First-principles data

RuAl in Pm3̄m, carbon atoms inserted at random interstitial positions, 11.8 defects per 100 lattice sites by r2SCAN on PBEsol geometries → electronic density of states at the Fermi energy, N(E_F) 0.31 states/(eV atom)
SiHCl3 adsorbed on Ni/Si-terminated NiSi(111) by RPBE//rev-vdW-DF2 (remark: the same calculation in rev-vdW-DF2 missed its lab check) → E_ads (negative if bound) 0.21 eV, E_f [HCl(g)/SiH₄(g)/H₂(g) reference] -1.93 eV
Si0.5Ge0.5(100)-(2×1), with one H on each dimer atom, etch step (*Ge)Ge(OH)3 + H2O(g) → *GeH + Ge(OH)4(g) (H2O breaking the last Ge-Ge back bond; once the site has reacted with 2 H2O), 1.22 nm² cell by r2SCAN+rVV10 (remark: not checked against measurements; one random arrangement of the alloy) → E_ads before reaction (negative = bound) -0.48 eV, net reaction energy including product desorption, relative to the separated reactants 0.24 eV, energy of the adsorbed products relative to the separated reactants, before desorption -0.27 eV, ΔE_des of the gaseous product 0.51 eV
gaseous GeOCl2, name: dichlorooxogermanium by binary-encounter-Bethe (BEB) theory on Hartree-Fock orbitals with an ωB97M-V threshold (remark: not checked against measurements) → total EI cross section (100 eV) 9.58 Å², total EI cross section (200 eV) 7.64 Å², total EI cross section (500 eV) 4.49 Å², total EI cross section (1000 eV) 2.72 Å²
amorphous Ga₂O₃ containing one interstitial O₂ molecule, at the edge of a void, where it stays an S = 1 O₂ molecule at net charge 0, neither O attached to a metal, electron chemical potential at the CBM, O₂ gas reservoir by r²SCAN (remark: a learned potential made the glass; not checked against measurements, and a related check on crystals missed; without dispersion; one site in one model) → E_form, charge state 0 0.98 eV, E_form, charge state -1 0.12 eV, E_form, charge state -2 -0.64 eV
HBr attack on a GaCl₂(H₂O)-SbH₂ cluster representing GaSb with Ga–Sb bond rupture in aqueous medium, +3 explicit H2O, [preassociated etchant] = 1 M, direct path, no adduct, not the lowest found by PBE0-D3(BJ)/SMD//B3LYP-D4 (remark: this method missed its lab check; a structure keeps a stray imaginary mode; the vibrations don't confirm a saddle; the metal has fewer neighbors than in many solids, so may react far more easily than its film; the metal may hold too few waters; ωB97M-V's barriers on metals are below measured ones) → Δ‡G at 25 °C (greatest increase from the reactants or any preceding local minimum) 74.5 kJ/mol
gas-phase dissociative electron attachment e⁻ + GaMe2Et → GaMe2 + C2H5⁻ by r2SCAN-D4//ωB97X-D3(BJ) (remark: not checked against measurements) → thermodynamic threshold energy at 0 K 3.18 eV
bare Cu(111), surface Cu atom (bonded to 9 Cu, and to Cl of the adsorbate; level with the adsorbate-free surface's top heavy atom; one of 3 alike) beside reacted ClF (split into F (on Cu) and Cl (on Cu)), coverage 1.14 per nm² by r2SCAN on r2SCAN+rVV10 geometries (remark: other products may be lower) → ground-state q_Bader(Cu) 0.13 e, atoms-in-molecules (AIM) charge on Cu with the core vacancy present and its charge counted 0.63 e
missing O atom with N added, near the boundary of amorphous HfO₂ on amorphous In₃GaZn₂O₈, distance from interface 1 into the amorphous In₃GaZn₂O₈: 2.9 Å by HISS (remark: one site in one model; includes a wider rearrangement of the stack; the same calculation in HSE06 missed its lab check) → Fermi level above the amorphous In₃GaZn₂O₈ VBM at which charge states +3 and +2 have equal formation energy 1.72 eV
breaking of the Si–O bond in the SiO₂ model compound Si(OH)₃-OSiH₃ by ethanoic acid under aqueous conditions, 1 M etchant, 3 more waters treated explicitly, associative channel by r2SCAN-D4/SMD//B3LYP-D4 (remark: this method missed its lab check; in ωB97M-V/SMD it lies below a neighboring minimum, so is no barrier from that side) → ΔG_TS2 (Si-O breaking + H transfer, T = 25 °C, relative to the free reactants) 73.5 kJ/mol
Cu₂O(100) surface bearing 5.6 bridging OH groups per nm², representing the native oxide of copper, reaction O-H* + HfCl4 → O-HfCl3* + HCl at a full inhibitor layer of ethanol (bound by EtOH + OH* → C2H5O* + H2O; 5.6 per nm²), less one molecule per cell,, surface cell area 1.43 nm² by optB88-vdW//r2SCAN+rVV10 (remark: not checked against measurements) → E_TS relative to the separated reactants -0.08 eV, surface reaction barrier starting from the adsorbed state 0.82 eV, ΔE‡ shift of the TS level by the inhibitor (inhibited − uninhibited, best site on each) 0.61 eV, final-state energy with products adsorbed, relative to reactants at infinite separation -0.47 eV, energy of the separated products relative to the separated reactants -0.22 eV
amorphous SiO₂ with an areal OH density of 4.1 groups/nm², reaction O-H* + SiMe3(OEt) → O-SiMe3* + EtOH (first ligand exchange), 1.45 nm² supercell by ωB97M-V//r2SCAN+rVV10 (remark: not checked against measurements; one patch of a glass that a learned potential made) → E_ads before reaction (negative = bound) -1.04 eV, overall reaction energy, from separated reactants to separated products -0.49 eV, E(adsorbed products) − E(separated reactants), before desorption -1.16 eV, energy of desorption of the gaseous product 0.67 eV
HCOO on Cl-precovered Rh(111) (6.0 Cl/nm²), supercell area of 1.01 nm² by rev-vdW-DF2 → nearest-neighbour O_ads–Rh_surf distance 2.08 angstrom, d_max(O-C) within the adsorbate 1.27 angstrom, d(C–H) in the adsorbate 1.11 angstrom
first intermediate (IM1) in the aqueous reaction of the NH₂O⁻ ion with Si(OH)₃-NH₂ (silicon nitride cluster model, Si-N cleavage), 3 further explicit waters, etchant at 1 mol/L, associative path; at this point: adduct by B3LYP-D4/C-PCM → r(Si–N_leaving) 1.761 angstrom
polar orthorhombic Hf₀.₅Zr₀.₅O₂ (space group Pca2_1) with 3.12% of the cations replaced by La and 3.12% by Ta, no applied stress, one quasirandom Hf₁₅Zr₁₅LaTaO₆₄ supercell, single-domain homogeneous reversal, Pbcm-mediated, O crossing from one side of the cation planes to the other by r2SCAN+rVV10 → mean anion shift relative to the cation sublattice 0.700 angstrom, mean effective charge of an anion over its switching displacement -2.03 e
a-InGaZnO₄ (cooling rate 3 K/ps), Zn atom (bonded to 4 O; 2.12 Å from the defect) at an O vacancy (charge +2; the missing O was bonded to 1 Ga and 2 Zn; nearest metals Ga at 2.0 Å, Zn at 2.1 Å, Zn at 2.7 Å, Ga at 3.1 Å and Ga at 3.1 Å) by r²SCAN (remark: not checked against measurements; a learned potential made the glass; the structure isn't a minimum in HSE06; includes a lasting rearrangement of the glass; without the cell's charged background, about 0.2 eV higher per unit of positive charge; with the core hole its sign may differ) → initial-state contribution to the Zn 1s binding energy shift from the average over Zn atoms in the defect-free film -0.04 eV, initial-state contribution to the Zn 1s binding energy shift, referenced to the same atom with no defect present -0.31 eV
CHCCCHC on the Si-terminated C49-TiSi₂(021) surface (a < c < b) by rev-vdW-DF2 (remark: this method missed its lab check; the surface itself rearranges) → ΔE_form (ref. CH₄(g) and H₂(g)) 6.28 eV
PtAl₂ in Fm3̄m, Cl bound to the Pt vacancy, Cl in 8-fold Al coordination by RPBE on rescaled r2SCAN geometries (remark: not checked against measurements; a lower, broken-up form of the interstitial isn't counted) → binding energy of interstitial chlorine to the vacancy excluding ZPE (positive for attraction) 3.76 eV, zero-point-corrected vacancy binding energy E_bind of interstitial Cl (ZPE from r2SCAN, positive when binding is favorable) 3.77 eV
H⁻ + ReH₃⁺ ion-pair channel of gas-phase ReH₄ under electron impact by B2GP-PLYP-D3(BJ)//ωB97X-D3(BJ) (remark: not checked against measurements) → thermodynamic threshold energy at 0 K 9.93 eV
CuAl₂ in I4/mcm, F bound to the Al vacancy, F 2-fold coordinated to Al, vacancy creation included, F from HF precursor giving off H₂, Al removed to its elemental phase by RPBE on rescaled r2SCAN geometries (remark: not checked against measurements) → solution energy without ZPE correction 0.71 eV, solution energy including r2SCAN zero-point energy 0.65 eV
layered hexagonal (held flat) Al0.75Sc0.25N with In on 16.7% of the cation sites, stress-free, one quasi-random Al28Sc12In8N48 cell by GGA-PBEsol (remark: not checked against measurements) → a lattice parameter 3.470 angstrom, lattice parameter c 4.391 angstrom
layered Ruddlesden-Popper perovskite Sr₃Ti₂O₇, (001) film clamped to the lattice of SrMoO3, space group Fmm2 by HSE06 on r2SCAN+rVV10 geometries (remark: not checked against measurements; functionals give different space groups) → theoretical E_gap 3.52 eV
amorphous In-Zn-O with In:Zn = 1:1, Zn atom (bonded to 4 O at 1.90 to 2.01 Å), pristine structure from quench run 4 by LAK on r2SCAN geometries (remark: such values missed their lab check; a learned potential made the glass) → ⁶⁷Zn C_Q 25.3 MHz
TiN in Fm3̄m, free-standing (100) nanofilm (thickness 2.96 nm), 14 monolayers, 300 K, transport along [001] by PBEsol on rescaled r2SCAN geometries (remark: not checked against measurements) → ballistic conductance normalised to width 41.9 G₀/nm, G_ballistic/A 1.10 ×10¹⁵ S/m², ballistic conductance per unit area relative to bulk 0.974, fraction of bulk conductivity at the same constant scattering time 0.916
polar orthorhombic (space group No. 29) HfO₂ with Sn on 3.12% of cation sites and uncompensated V_O on 1.56% of the O sublattice, no applied stress, one quasirandom Hf₃₁SnO₆₃ supercell, single-domain homogeneous reversal, Pbcm-mediated, O crossing from one side of the cation planes to the other by r2SCAN+rVV10 → V‡ per cation site 32.34 Å^3, theoretical E_gap (at the transition state) 3.40 eV
free-standing (111) slab of monoclinic (P21/c) ZrO₂ with 10 cation layers, uncovered surfaces by LDA on r2SCAN+rVV10 geometries (remark: not checked against measurements) → specific surface energy (mean of both faces) 1.52 J/m², ΔE vs. bulk monoclinic (P21/c) 234.7 meV per cation, magnitude of the vacuum potential step across the slab 0.00 eV
one Cr atom on free-standing monolayer graphene with a single C vacancy at 2% biaxial stretching, landing site, 71 atoms in the sheet supercell by r2SCAN+rVV10 → work function Φ from the vacuum level on the atom's side 4.00 eV
amorphous In-Ga-Zn oxide (In:Ga:Zn = 4:2:3), hydroxyl's O at interstitial H (charge +1) by r2SCAN with half a core hole (remark: such values missed their lab check; a learned potential made the glass; some sites aren't minima in HSE06; some sites include a lasting rearrangement of the glass) → mean O K-edge absorption onset over 16 sites (cross-section threshold 0.25 Mb, 1 eV broadening, calibrated to the measured ZnO peak) 533.40 eV, O K-edge onset (σ = 0.25 Mb, 1 eV broadening, calibrated to expt. ZnO peak, min. of 16 sites) 532.40 eV, photon energy at which the O K-edge absorption cross-section rises to 0.25 Mb (highest of 16 sites, 1 eV broadening, calibrated on the experimental ZnO peak) 534.09 eV, 1σ spread in the O K-edge onset energy across 16 sites 0.42 eV, mean E_onset at the O K edge (3 sites bonded to 2 In + 1 Zn, threshold 0.25 Mb, broadening 1 eV, calibrated to expt. ZnO peak) 533.09 eV, mean E_onset at the O K edge (6 sites bonded to 1 In + 2 Zn, threshold 0.25 Mb, broadening 1 eV, calibrated to expt. ZnO peak) 533.50 eV
CH₃CH(CH₃)OH* → CH₃CH(CH₂)OH* + H* on Ir(111) precovered with 11.6 F/nm², supercell area of 1.03 nm² by harmonic transition-state theory on r2SCAN+rVV10//rev-vdW-DF2 (remark: the same calculation in rev-vdW-DF2 missed its lab check on clean surfaces' barriers; any barrier to entering the layer is left out; may be too fast, as any rise to the separated fragments isn't counted) → log10 of the unblocked reaction probability per gas-surface encounter at 300 °C (no blocking by the layer) 0.0
gas-phase reaction Si(CH3)3(N(CH3)2) + C6H5OH → Si(CH3)3(OC6H5) + HN(CH3)2, second reactant: a molecular model of a phenolic hydroxyl; surface modeled: an oxidised carbon mask, or a resist by transition-state theory with Eckart tunneling on PBE0-D3(BJ)//ωB97X-D3(BJ) (remark: not checked against measurements; part of the path wasn't followed, so the barrier may be higher) → log₁₀ of the second-order rate constant (cm³ molecule⁻¹ s⁻¹) in the infinite-pressure limit at 100 °C -23.1, log₁₀ of the second-order rate constant (cm³ molecule⁻¹ s⁻¹) in the infinite-pressure limit at 200 °C -21.7, log₁₀ of the second-order rate constant (cm³ molecule⁻¹ s⁻¹) in the infinite-pressure limit at 300 °C -20.8, log₁₀ of the second-order rate constant (cm³ molecule⁻¹ s⁻¹) in the infinite-pressure limit at 400 °C -20.2
the gas-phase reaction HfF4(SMe2) → HfF4 + Me2S by ωB97M-V//PBE0-D3(BJ) (remark: not checked against measurements) → bond-breaking enthalpy at 298 K 73.9 kJ/mol, G(products) − G(reactants) at 298 K and 1 bar 31 kJ/mol, G(products) − G(reactants) at 500 K and 1 bar 0.0 kJ/mol, G(products) − G(reactants) at 700 K and 1 bar -30 kJ/mol
Ti in place of one Si atom 2.6 Å below the Si-terminated MnP-type RhSi(011) surface, axes b < a < c by r2SCAN+rVV10 on rescaled rev-vdW-DF2 geometries (remark: the same calculation in rev-vdW-DF2 missed its lab check on pure metals) → formation energy of substitutional Ti on the Si site (referenced to the elemental solids) 0.31 eV, impurity segregation energy, E(this site) − E(same site type 4.2 Å deep) -0.82 eV